{"formula": "orthorhombic MnCoPd2", "sg": "Pmmm, No. 47", "xc": "LAK", "density of states within about 0.2 eV of the Fermi level [states/eV per atom]": 0.644, "mean Fermi velocity [10⁵ m/s]": 3.973, "spin polarisation near the Fermi level [%]": -63.07, "largest spin moment on one atom [μB]": 4.024}
{"formula": "monoclinic manganese chloride (MnCl2)", "sg": "C2/m, No. 12", "case": "uniaxial strain ε = +2% along [100]", "xc": "rev-vdW-DF2", "longest distance from Cl to its first shell of neighbours [Å]": 2.554, "mean transverse strain [%]": -0.559}
{"formula": "LiZrPt2", "sg": "Fm-3m", "xc": "DFT (PBEsol)", "remark": "without LO-TO splitting", "highest zone-center phonon frequency [cm-1]": 377}
{"formula": "hexagonal RhCo", "sg": "P-6m2, No. 187", "case": "-1% (0001) biaxial strain", "xc": "DFT-LDA", "density of states within about 0.2 eV of the Fermi level [states/eV per atom]": 1.557, "mean Fermi velocity [10⁵ m/s]": 2.914, "spin polarisation near the Fermi level [%]": 18.85, "largest spin moment on one atom [μB]": 1.475}